DFT results

GGA-PBEsol gives TaMo5Pt2 (P-4m2) a density of states within about 0.2 eV of the Fermi level of 1.101 states/eV per atom, a shear modulus (Hill average) of 97.97 GPa, a Young's modulus (Hill average) of 262.6 GPa, an elastic constant C11 of 519.1 GPa, an elastic constant C12 of 167.3 GPa and an elastic constant C13 of 158.3 GPa. GGA-PBEsol gives Ba3GeS2O3 (R3m) (remark: doubtful: the cell and its end members may not have kept one structure) an energy of mixing from Ba3GeO5 and Ba3GeS5 in the P-43m structure of 28.59 meV/atom. MACE-MPA-0 (machine-learned potential) predicts that Hf2Nb2N3 (Imm2) has a volume of 12.7 Å³ per atom. GAM gives cubic TaCr<sub>2</sub> intermetallic (Fd-3m, no. 227) (+2.25% isotropic strain within the (111) plane) a lowest optical phonon at the zone centre (negative if imaginary) of 151.5 cm⁻¹. MACE-MPA-0 (machine-learned potential) gives tetragonal ordered WNi<sub>3</sub>Mg<sub>0.5</sub>Zn<sub>1.5</sub> (I4mm, no. 107) a volume of 12.8 Å³ per atom. r2SCAN+D3(BJ) predicts that rhombohedral bismuth aluminum selenide BiAlSe<sub>3</sub> (R3m, no. 160) has a computed band gap of 0.95 eV. MACE-MPA-0 (machine-learned potential) predicts that monoclinic ordered Cs<sub>2</sub>CdSe<sub>0.5</sub>S<sub>1.5</sub> (Cm, no. 8) has a transverse speed of sound in a polycrystal of 1.231 km/s and an elastic Debye temperature of 123.7 K. SOGGA gives Mg3ScAg4 (P4/mmm) a formation energy of -0.23 eV per atom. GGA-PBEsol gives rhombohedral zirconium carbide Zr<sub>5</sub>C (R-3m, no. 166) (remark: without LO-TO splitting) a highest zone-center phonon of 593 cm⁻¹. GGA-PBEsol predicts that monoclinic MgSnPAs (Cc, no. 9) (remark: doubtful) has a mean electronic relative permittivity of 10.60 and a long-wavelength refractive index (mean over directions) of 3.256. r2SCAN+rVV10+SOC gives orthorhombic potassium plumbate (K<sub>2</sub>PbO<sub>3</sub>) (Cmc2<sub>1</sub>, no. 36) a computed smallest direct gap of 1.852 eV. HSE06 hybrid DFT gives tetragonal yttrium zinc antimonide YZn<sub>6</sub>Sb (P4/mmm, no. 123) (same cell size and shape as YPd<sub>6</sub>Sb) a computed band gap of 0.00 eV.